O vacancy near the amorphous Al₂O₃/amorphous SiO₂ interface, 0.9 Å into the amorphous SiO2 from interface 1, total charge 0, reaction: Si-Si + H2O → Si-OH + H-Si; HISS (remark: one path at one site in one model; an end point may not be fully relaxed; more than one step, with one saddle converged; not checked against measurements); forward barrier 2.15 eV
regular Hf-O bond near the interface of monoclinic HfO₂(001) on amorphous SiO₂, 0.1 Å into the monoclinic HfO2 from interface 2, total charge 0, reaction: among the atoms of Hf-O + H2, a step that breaks Si-O and H-H and forms Si-H, Si-O and O-H; r²SCAN (remark: one path at one site in one model; a more direct path may be much lower; not checked against measurements); forward barrier 2.20 eV; reverse barrier 0.80 eV
a Ga dangling bond (backed by three As) near the interface of Al2O3 on In0.5Ga0.5As(110), 0.8 Å into the In0.5Ga0.5As from interface 2, the lower (110) face of In0.5Ga0.5As against Al2O3, total charge 0, reaction: Ga-H → H in one of that atom's back bonds; RPBE (remark: one path at one site in one model; the bonds that change differ from those named; not checked against measurements); forward barrier 1.36 eV; reverse barrier 0.46 eV; reaction energy (final less initial state) 0.90 eV
threefold-coordinated Si atom with one dangling bond and three C neighbours, near the interface between SiO₂ and the polar (0001) and (000-1) faces of 4H-SiC (model no. 3), 0.6 Å into the 4H-SiC from interface 1, the Si face, (0001), of 4H-SiC against SiO2, total charge 0, reaction: Si• + HCl → Si-Cl + H; r²SCAN+rVV10 (remark: one path at one site in one model; the released atom ends up bonded, not free; not checked against measurements); forward barrier 0.50 eV; reverse barrier 2.91 eV; reaction energy (final less initial state) -2.41 eV
O vacancy close to the SiO₂/GaN interface for the two polar orientations of GaN, 1.1 Å into the amorphous SiO2 from interface 2, the N face, (000-1), of GaN against SiO2, total charge 0, reaction: Si-Si + H2 → Si-H + H-Si; r²SCAN+rVV10 (remark: one path at one site in one model; not checked against measurements); forward barrier 2.45 eV; reverse barrier 1.77 eV; reaction energy (final less initial state) 0.67 eV
O vacancy near the interface of HfO₂/SiO₂ on Si(110), 0.5 Å into the amorphous SiO2 from interface 1, the upper (110) face of Si against SiO2, total charge 0, reaction: Si-Si + H2O → Si-OH + H-Si; HISS (remark: one path at one site in one model; more than one step, with one saddle converged; not checked against measurements); forward barrier 3.40 eV; reverse barrier 4.13 eV
vacant O site near the amorphous HfO₂/monolayer MoS₂ interface, 3.1 Å into the amorphous HfO2 from interface 1, total charge +2, reaction: among the atoms of H in the O vacancy + H on a nearby anion, a step that breaks O-H and forms Hf-H, O-H and O-H; r²SCAN+rVV10 (remark: one path at one site in one model; a more direct path may be much lower; not checked against measurements); forward barrier 1.58 eV; reverse barrier 1.24 eV
an O vacancy near the interface of SiO2 on Si0.5Ge0.5(001) strained to Si, 5.7 Å into the amorphous SiO2 from interface 1, total charge 0, reaction: Si-Si + H2 → Si-H + H-Si; r²SCAN (remark: one path at one site in one model; the reactants have a lower arrangement; not checked against measurements); forward barrier 1.67 eV; reaction energy (final less initial state) -1.73 eV
near-interface Si dangling bond with two O and one Si back-bonds at SiO₂ on Si(111), 1.4 Å into the amorphous SiO2 from interface 1, total charge 0, reaction: Si• + HF → Si-F + H; RPBE (remark: one path at one site in one model; the released atom ends up bonded, not free; not checked against measurements); forward barrier 0.06 eV
threefold-coordinated N with a dangling bond (bonded to three Ga) near the Al2O3/GaN(0001) interface, 1.0 Å into the GaN from interface 2, the N face, (000-1), of GaN against Al2O3, total charge 0, reaction: N• + H2 → N-H + H; r²SCAN (remark: one path at one site in one model; the start is hardly a minimum; the top is that of the reactants' approach, before the bond breaks; not checked against measurements); forward barrier 0.00 eV
regular Si–O bond near the SiO₂/Si₀.₇₅Ge₀.₂₅(001) interface, with the Si₀.₇₅Ge₀.₂₅ strained to Si, 0.6 Å into the Si0.75Ge0.25 from interface 1, total charge 0, reaction: Si-O + NH3 → Si-NH2 + H-O; HSE (remark: one path at one site in one model; the bonds that change differ from those named; not checked against measurements); forward barrier 1.76 eV; reverse barrier 0.24 eV; reaction energy (final less initial state) 1.52 eV
a Ge dangling bond (backed by two Ge and one O) near the interface of GeO2 on Ge(001), 0.9 Å into the Ge from interface 1, total charge 0, reaction: Ge• + NH3 → Ge-NH2 + H; HSE (remark: one path at one site in one model; the dangling bond's spin starts on another atom; the bonds that change differ from those named; the released atom ends up bonded, not free; not checked against measurements); forward barrier 1.79 eV; reverse barrier 0.25 eV; reaction energy (final less initial state) 1.54 eV
a Si dangling bond (backed by two N and one O) near the interface of Si4O5N2 on Si(001), 4.1 Å into the amorphous Si4O5N2 from interface 1, total charge 0, reaction: Si-H + HCl → Si-Cl + H2; HISS (remark: one path at one site in one model; not checked against measurements); forward barrier 0.79 eV; reverse barrier 0.68 eV; reaction energy (final less initial state) 0.11 eV
single oxygen vacancy near the interface between (100)-oriented orthorhombic Hf₀.₅Zr₀.₅O₂ and the amorphous SiO₂ beneath it, 5.0 Å into the amorphous SiO2 from interface 1, total charge 0, reaction: Si-Si + HF → Si-F + H-Si; RPBE (remark: one path at one site in one model; may include a change elsewhere in the stack; not checked against measurements); forward barrier 1.51 eV; reverse barrier 2.87 eV; reaction energy (final less initial state) -1.36 eV
near-interface regular Si–O bond, a-Y₂O₃ on a-SiO₂, 0.7 Å into the amorphous SiO2 from interface 1, total charge 0, reaction: among the atoms of Si-O + a free H atom, a step that breaks Y-O, Y-O and Si-O and forms Y-O, Y-O, Y-O and O-H; r²SCAN (remark: one path at one site in one model; a more direct path may be much lower; an end point may not be fully relaxed; may include a change elsewhere in the stack; not checked against measurements); forward barrier 1.04 eV; reverse barrier 1.54 eV
oxygen vacancy near the interface of (0001)-oriented GaN with Al₂SiO₅, 3.0 Å into the amorphous Al2SiO5 from interface 1, the Ga face, (0001), of GaN against Al2SiO5, total charge 0, reaction: the O vacancy + H2 → 2 H on its cations; r²SCAN+rVV10 (remark: one path at one site in one model; may include a change elsewhere in the stack; not checked against measurements); forward barrier 0.84 eV; reverse barrier 1.34 eV; reaction energy (final less initial state) -0.51 eV
O monovacancy close to the am-Al₂O₃/beta-Ga₂O₃(2̄01) heterointerface, 1.0 Å into the amorphous Al2O3 from interface 2, total charge 0, reaction: the O vacancy + H2 → 2 H on its cations; r²SCAN (remark: one path at one site in one model; not checked against measurements); forward barrier 0.92 eV; reverse barrier 2.80 eV; reaction energy (final less initial state) -1.87 eV
dangling bond on a Ge atom back-bonded to two Ge and one Si, near the interface between SiO₂ and unstrained Si₀.₂₅Ge₀.₇₅(001), 0.5 Å into the Si0.25Ge0.75 from interface 2, total charge 0, reaction: Ge-H → bare Ge + H in a nearby bond; r²SCAN (remark: one path at one site in one model; more than one step, with one saddle converged; the same calculation in HSE06 missed its lab check); forward barrier 2.04 eV; reverse barrier 0.71 eV
an O vacancy near the interface of amorphous SiO2 on monolayer MoS2, 3.2 Å into the amorphous SiO2 from interface 1, total charge +1, reaction: Si-H-Si → Si-Si + H on a nearby anion; HISS (remark: one path at one site in one model; not checked against measurements); forward barrier 2.39 eV
N vacancy near the interface of Al₀.₂₅Ga₀.₇₅N strained in-plane to the GaN(0001) lattice, 4.2 Å into the GaN from interface 1, the Ga face, (0001), of GaN against Al0.25Ga0.75N, total charge +2, reaction: H in the N vacancy → the vacancy + H on a nearby anion; HISS (remark: one path at one site in one model; not checked against measurements); forward barrier 2.67 eV
a Ge dangling bond (backed by three Ge) near the interface of HfO2 on Ge(001), 0.7 Å into the Ge from interface 2, the lower (001) face of Ge against HfO2, total charge 0, reaction: among the atoms of Ge• + HCl, a step that breaks Ge-Ge, Hf-O and O-H and forms Ge-H and Hf-Cl; r²SCAN (remark: one path at one site in one model; a more direct path may be much lower; the start was held apart, and is no minimum; more than one step, with one saddle converged; not checked against measurements); forward barrier 1.90 eV
near-interface Si dangling bond with three Si back-bonds at HfO₂/Si(001), 0.6 Å into the Si from interface 1, the upper (001) face of Si against HfO2, total charge -1, reaction: Si-H → H in one of that atom's back bonds; HSE (remark: one path at one site in one model; a carrier stays in the bands, so the reacting atoms have another charge; this method missed its lab check); forward barrier 1.51 eV; reverse barrier 0.11 eV; reaction energy (final less initial state) 1.40 eV
a regular O atom near the interface of amorphous SiO2 on amorphous InGaZnO4 (model 2), 4.2 Å into the amorphous InGaZnO4 from interface 1, total charge +1, reaction: O-H → H on another O, sought towards the channel's middle; HSE (remark: one path at one site in one model; an end point may not be fully relaxed; the climb out of an intermediate well exceeds this barrier; more than one step, with one saddle converged; not checked against measurements); forward barrier 0.38 eV
O vacancy near the amorphous La₂O₃/amorphous SiO₂ interface, 0.3 Å into the amorphous SiO2 from interface 1, total charge 0, reaction: the O vacancy + H2 → 2 H on its cations; r²SCAN (remark: one path at one site in one model; the H2 is bound to the site; the start is hardly a minimum; not checked against measurements); forward barrier 0.03 eV; reaction energy (final less initial state) -0.90 eV
•O=Al2 center near the interface of a-Al₂O₃ with single-layer WSe₂, 1.3 Å into the amorphous Al2O3 from interface 1, total charge 0, reaction: O-H + H′2 → O-H′ + HH′; RPBE (remark: one path at one site in one model; not checked against measurements); forward barrier 0.82 eV; reverse barrier 0.82 eV; reaction energy (final less initial state) 0.00 eV